{"formula": "LaZnSi (lanthanum zinc silicide)", "sg": "No. 187", "xc": "OFR2", "cell volume per atom [Å^3/atom]": 22.0}
{"formula": "SnCd3SSe3", "sg": "No. 160", "case": "at 1 GPa", "xc": "DFT (r2SCAN)", "D(E) averaged from about 0.2 eV below to about 0.2 eV above EF [states/eV per atom]": 0.102}
{"formula": "intermetallic NbIr2Cu", "sg": "No. 139", "xc": "PET-OMat-S (machine-learned potential)", "remark": "without LO-TO splitting", "maximum zone-center phonon frequency (no LO-TO splitting) [cm⁻¹]": 210}
{"formula": "intermetallic Sc4AlGa3", "sg": "No. 8", "xc": "DFT-PBEsol", "cell volume per atom [Å^3/atom]": 19.1}